[r²SCAN+rVV10] Ge(100)(2×1) with 0.5 ML OH and 0.5 ML H paired on each dimer, with OH confined to one side of the row, C atom (in C2H5Zn; bonded to 2 H, C and Zn) of the adsorbed product of the step O-H* + ZnEt2 → O-ZnEt* + C2H6, coverage 0.78 per nm² (remark: the product may have lower forms): shortest C-H bond distance = 1.09 angstrom, max. C-H bond distance = 1.10 angstrom, bonded C–C distance = 1.53 angstrom, carbon–zinc bond length = 1.93 angstrom, height relative to the topmost heavy atom of the surface before adsorption = 1.8 angstrom
[DFT-HSE06] bixbyite In2O3 in Ia-3, C on O's site, net spin 0 μB at charge +6 and 1 μB at charge +5 (remark: it has rearranged away from the named sites; one charge is never the lowest (negative U); an unsure charge correction; from an extrapolated curve; such values missed their lab check): relaxation energy in charge state +5, from the equilibrium geometry of charge state +6 = 0.48 eV, mean number of phonons emitted (Huang–Rhys factor) on relaxing in charge state +5 from the charge +6 geometry = 23
[r²SCAN molecular dynamics] fluorinated monoclinic HfO2(-111) with 18.3 F per nm², after 4.6 exchanges per nm² of O for 2 F, one impact of a neutral 50 eV Ar atom, incident along the normal, aimed at a point 0.1 Å from the highest Hf atom, on a line that passes 1.35 Å from F 1.2 Å above the top and 1.67 Å from F 1.0 Å above the top, slab at 0 K, depths below the host's highest atom, negative above it (remark: one trajectory, not a mean): projectile dNN (t = 0.8 fs) = 3.44 angstrom, projectile dNN (t = 5 fs) = 2.86 angstrom, projectile dNN (t = 9.2 fs) = 2.31 angstrom, projectile dNN (t = 13.5 fs) = 1.86 angstrom, projectile dNN (t = 18.1 fs) = 1.69 angstrom, projectile dNN (t = 23.7 fs) = 1.44 angstrom
[r²SCAN+rVV10] α-cristobalite SiO2(101) with 4.9 single silanols per nm², band of the Si-O stretch of O bonded to Hf and Si (mixed with the Hf-O stretch of O bonded to Hf and Si; one mode per cell) at the reacting site before the step O-HfCl3* + H2Se → O-HfCl2(SeH)* + HCl (earlier: HfCl4 binds at O-H and loses Cl as HCl), 1.6 nm² cell (remark: such values missed their lab check in r2SCAN+rVV10): harmonic frequency ω = 1029 cm⁻¹, harmonic wavenumber after deuteration (H → D) = 1031 cm⁻¹
[r²SCAN on HSE06 geometries] α-alumina in R-3c, No. 167, Sc replacing Al (ScAl), charge -1, spin 1/2, about C1 symmetry, nucleus: O with 3 Al at 1.81 to 1.95 Å and 1 Sc at 2.19 Å, 2.19 Å from the atom with the most spin, the 3rd highest in isotropic coupling's size of 3 such: ¹⁷O CQ = 2.77 MHz, atomic spin population (Voronoi partitioning) = 0.017 electrons
[r²SCAN ΔSCF on r²SCAN+rVV10 geometries] bare, unpassivated NiSi(010) (space group No. 62, Pnma setting, b shortest), surface Ni atom (bonded to 4 Si, and to C of the adsorbate; 0.3 Å above the adsorbate-free surface's top heavy atom; one of 2 alike) beside intact adsorbed dicobalt hexacarbonyl tert-butylacetylene, coverage 0.44 per nm² (remark: its lab check passed, but had no case like this; the thin slab distorts; the surface is metastable, as it has a lower form; partly dissociated, with a bond stretched by over 18%; a bond of the surface opens): Ni 2p3/2 binding energy shift relative to the substrate peak = -0.47 eV, Ni 2p3/2 CLS in the initial-state approximation, relative to the substrate peak = -0.38 eV, final-state component of the Ni 2p3/2 CLS (referenced to the substrate line) = -0.09 eV
[rev-vdW-DF2] H elimination from adsorbed Si3H8 to adsorbed SiH3SiH2SiH2 on Si-terminated IrSi(011) (lattice axes b < a < c) carrying 5.1 F/nm², 1.57 nm² cell (remark: not checked against measurements; an adsorbed state may be short-lived; it may split as it lands): reaction energy relative to isolated adsorbed species, without coadsorbate interactions = -1.41 eV
[HSE06 ΔSCF on r²SCAN geometries] a-InZnO (In:Zn = 1:1), In atom (neighbours O at 2.13, 2.19, 2.20, 2.23 and 2.26 Å; H at 1.95 Å; nearest metal Zn at 3.07 Å; 1.95 Å from the defect) at an O vacancy holding one H (charge -1; as H on metal; the missing O was bonded to 3 In; nearest metals In at 2.1 Å, In at 2.2 Å, In at 2.3 Å, Zn at 3.1 Å and Zn at 3.2 Å) (remark: not checked against measurements; a learned potential made the glass; it may ionize in a larger cell; metals trap two of the electrons, and in HSE06 such forms are almost never as stable as charge +1; without the cell's charged background, about 0.2 eV higher per unit of positive charge): In 3d XPS binding energy shift vs. the mean over In atoms in the defect-free film = -0.10 eV
[DD-r²SCAN] diamond cubic silicon in Fd-3m, No. 227, Pt-Ge pair (PtSi–GeSi), net spin 0 μB at charge +2 and 1 μB at charge +1 (remark: the pair isn't bound at some charges): offset ΔQ of the potential energy curve minima for charge states +2 and +1 = 2.15 amu^½ Å, maximum ionic displacement between the +2 and +1 charge states = 0.11 angstrom
[DFT-r2SCAN] zincblende zinc sulfide in F-43m, No. 216, Re replacing Zn (ReZn) (remark: the spin is unsure): local magnetic moment on the Re atom in charge state 0, within its PAW sphere = 0.62 μ_B
[B3LYP-D4/C-PCM] the second transition state in the aqueous cleavage of the In-N bond of InF2(H2O)-NHIn(OH)2(H2O) (a cluster model of InN) by F⁻, 3 further explicit waters, etchant at 1 mol/L, a path on which the metal first binds the new group; at this point: In-N breaks: d(In–N) for the bond to the leaving group = 3.082 angstrom, imaginary frequency magnitude = 106 cm⁻¹
[DFT-r2SCAN] Ge atom inserted into amorphous Ta2O5, charge +4, mean over cells' lowest sites (remark: this method missed its lab check; a learned potential made the glass): first-neighbour distance of the Ge atom = 1.76 angstrom
[DFT-r2SCAN] zinc blende ZnO with Ge on 4.17% of the cation sites and compensating vacancies on 4.17% of the cation sites, stress-free, one quasi-random Zn44Ge2O48 cell (remark: not checked against measurements): E − Ewz = 21.0 meV per formula unit
[r²SCAN + Landauer transport] Mn_Co substitutional defect at the Σ9 (221)/[1-10] symmetric tilt GB in fluorite CoSi2, 2.36 solute atoms per nm² (remark: this method missed its lab check on pure metals' clean boundaries; a lower, rearranged form isn't counted; what a magnetic solute adds depends strongly on the functional; the functionals differ on the solute's moment; may not be converged): ΔγGB (specific resistance change from the clean GB) = -0.23 fΩ m², resistance-area product = 1.75 fΩ m², average electron reflection coefficient = 58.7 %, Landauer conductance per unit cross-sectional area = 0.3356 ×10¹⁵ S/m²
[DFT-HSE06] regular Si-Si bond with added H and OH near the interface of SiO2 on Si(001) (model 3), 1.6 Å into the Si from interface 1 (remark: one site in one model; a lower structure may be missing; its rebonding leaves an atom further out short of a bond; its depth differs with its charge; not checked against measurements): binding energy (positive if bound) relative to a free H atom and a free OH radical (charge +1 before and after) = 6.03 eV
[DFT-r2SCAN] H interstitial adjacent to the In-terminated InAs(001)/HfO2 interface, 1.8 Å into the InAs from interface 1, the upper cation-terminated (001) face of InAs against HfO2, bonded to 1 O at charge +1, bonded to 1 In at charge -1 (remark: one site in one model; one charge is only metastable; the same calculation in HSE06 missed its lab check): thermodynamic charge-state transition energy (0/-1) from the valence band top of InAs = -0.05 eV
[DFT-HSE06] Pca2₁ ZrO2 with Mg on 6.25% and Mo on 6.25% of the cation sites, stress-free, one quasi-random Zr28Mg2Mo2O64 cell, single domain, axis 1 the long one and 3 along the polarization as counted from fluorite (remark: not checked against measurements): piezoelectric coefficient d33 = -3.1 pm/V, piezoelectric coefficient d31 = -12.2 pm/V, piezoelectric coefficient d32 = -2.9 pm/V, piezoelectric coefficient d15 = -9.0 pm/V, piezoelectric coefficient d24 = 7.0 pm/V, effective thin-film piezoelectric constant d33,f, clamped in plane, along c = -5.60 pm/V
[rev-vdW-DF2//r²SCAN+rVV10] Mo(100) slab, initially bare, with H surface coverage of 15.2 atoms per square nanometre, reaction H(g) → H(surface), 0.79 nm² cell (remark: r2SCAN+rVV10 missed its lab check; r2SCAN+rVV10's magnetism here may be an artefact): average ΔE of reaction over the coverage range from zero to the present coverage = -3.05 eV
[ωB97M-V/C-PCM//B3LYP-D4] cleavage of the Si-Si linkage in the Si cluster model SiH3-SiH3 by aqueous F⁻, 4 further explicit waters, etchant at 1 mol/L, associative path (remark: this method missed its lab check; the change with temperature is unreliable; rough, as its top isn't a saddle): log10 of the reaction rate per bond in 1/s from the Eyring equation at 80 °C with 1 M etchant = -0.2
[RPBE on r²SCAN geometries] molybdenum disilicide in I4/mmm, No. 139, Hf replacing Mo (HfMo), rich limits set by the pure elements or spontaneous vacancies, ignoring other compounds (remark: not checked against measurements; may not be converged with the cell's size): heat of solution of bulk hafnium at the Mo-rich limit = 1.13 eV, heat of solution of bulk hafnium at the Si-rich limit = -0.25 eV
[r²SCAN with half a core hole] amorphous In-Ga-Zn oxide (In:Ga:Zn = 1:4:1), O atom (neighbours Ga at 1.95 Å (which has 5 O), Ga at 2.10 Å (5 O), In at 2.14 Å (5 O), In at 2.17 Å (6 O); 2.45 Å from the defect) at an O vacancy (charge 0; the missing O was bonded to 1 In, 2 Ga and 1 Zn; nearest metals Ga at 1.5 Å, Zn at 1.7 Å, Ga at 2.3 Å, In at 2.3 Å and Ga at 3.5 Å), 1 eV broadening, energy scale calibrated to ZnO's measured peak (remark: not checked against measurements; a learned potential made the glass): absolute height of the 1st of 4 peaks in the oxygen K-edge absorption spectrum = 1.09 Mb, peak absorption cross section at the oxygen K edge (2nd peak out of 4) = 0.76 Mb, peak absorption cross section σ_peak at the oxygen K edge (3rd peak out of 4) = 0.97 Mb, cross section at the 4th of 4 maxima in the O K-edge XANES = 0.57 Mb
[harmonic transition-state theory on r²SCAN+rVV10//rev-vdW-DF2] decomposition of surface-bound CF2 to surface-bound CF and fluorine adatom on Ir(100) (remark: the same calculation in rev-vdW-DF2 missed its lab check on barriers): log10 of the forward rate constant in s⁻¹ at 200 °C = 8.6, log10 of the forward rate constant in s⁻¹ at 300 °C = 9.4, log10 of the forward rate constant in s⁻¹ at 400 °C = 9.9, common logarithm of the rate constant of the back reaction in s⁻¹ per site, at 300 °C and unit coverages = 2.1
[RPBE//rev-vdW-DF2] CH3/Al-terminated Al3Ti(110) with an Cl precoverage of 10.0 nm⁻², 1.4 nm² cell (remark: the same calculation in rev-vdW-DF2 missed its lab check on clean surfaces; the surface itself rearranges; the layer rearranges into a lower form than its reference; an adsorbed state may be short-lived; may include a further rebuilding of the surface): adsorption energy E_ads (negative = bound) = -0.54 eV, ΔΔE_ads vs. clean surface (positive = weaker binding) = 1.07 eV
[DFT-HSE06] C-type yttrium oxide, N replacing O (NO), net spin 1 μB at charge 0 and 0 μB at charge -1: offset ΔQ of the potential energy curve minima for charge states 0 and -1 = 2.19 amu^½ Å, maximum ionic displacement between the 0 and -1 charge states = 0.12 angstrom
[binary-encounter-Bethe (BEB) theory on G0W0 levels//ωB97X-D3(BJ)] gaseous SiMe3(NCO), name: (isocyanato)trimethylsilane (remark: not checked against measurements): electron energy at the ionization cross section maximum = 76 eV
[DFT-PBEsol] indium cluster (n = 3) on a monolayer MoSe2 support, unreacted with the surface (remark: the same calculation in r2SCAN+rVV10 missed its lab check): energy of the heaped or upright form relative to the flat-lying form = 0.36 eV
[r²SCAN+rVV10] orthorhombic (Pca2_1) Hf0.5Zr0.5O2(001) ferroelectric capacitor with Ta-terminated TaN(111) electrodes at zero bias, 8 cation planes thick, ordered alloy, rock-salt TaN strained to fit the film, abrupt single-domain model, polarization counted from cubic fluorite, with 1 O added for each outermost cation at its top interface (remark: not checked against measurements; an electrode reconstructed): difference in electron barrier height averaged over both contacts (upward minus downward polarisation) = -0.48 eV, [E(P↑) − E(P↓)]/A = 0.31 J/m², VTE at which both polarities are equally favorable in energy (first-order estimate) = -0.27 V
[DFT-r2SCAN] a-GaZnO (Ga:Zn = 5:1), O atom (bonded to 3 Ga; 3.93 Å from the defect) at interstitial H (charge +1; as a hydroxyl; nearest metals Ga at 2.4 Å, Ga at 2.4 Å, Ga at 2.8 Å, Zn at 2.9 Å and Ga at 3.0 Å) (remark: not checked against measurements; a learned potential made the glass; without the cell's charged background, about 0.2 eV higher per unit of positive charge; with the core hole its sign may differ): initial-state O 1s core-level binding energy shift relative to the O average in the defect-free film = 0.88 eV, O 1s binding energy shift without final-state effects, relative to the same atom in the absence of the defect = 0.27 eV
[HSE06 at r²SCAN's lattice] rhombohedral lanthanum aluminate, vacancy-Si pair (VAl–SiAl), charge -2, C1 symmetry: average Si–O bond length over 2 bonds to the defect Si = 1.747 angstrom
[HSE06 on r²SCAN geometries] a-In–Ga–Zn–O with cation ratio In:Ga:Zn = 10:1:1, In atom (bonded to 5 O; 2.94 Å from the defect) at an O vacancy (charge +2; the missing O was bonded to 3 In and 1 Zn; nearest metals In at 2.0 Å, Zn at 2.2 Å, In at 2.2 Å, In at 2.9 Å and Zn at 3.1 Å) (remark: such values missed their lab check, which had only other elements; a learned potential made the glass; includes a lasting rearrangement of the glass): ¹¹⁵In quadrupole coupling C_Q (eQV_zz/h) = -209 MHz
[TASK on r²SCAN geometries] F-43m InP containing 3.1×10²⁰ cm⁻³ of N_P defects (1.56% of P sites), periodic array of neutral dopants, at the undoped r2SCAN+rVV10 lattice, no spin-orbit coupling (remark: not checked against measurements): ΔEC on doping, lowest sublevel of the split edge = -0.411 eV, fraction of conduction-band-edge spectral weight in the lowest of the split levels = 51 %, ΔEC on doping, 2nd-lowest sublevel of the split edge = 0.258 eV, unfolding weight of the second CBM sublevel in order of increasing energy = 45 %
[ωB97M-V//r²SCAN+rVV10] adsorbate-free InP(110), etch step (*Cl)(*PCl)InCl2 → the surface without it + InCl3(g) (InCl3 leaving; once the site has reacted with 3 Cl2), 1.47 nm² cell (remark: not checked against measurements): energy of reaction with the products at infinite separation = 1.65 eV, desorption energy of the gaseous reaction product = 1.65 eV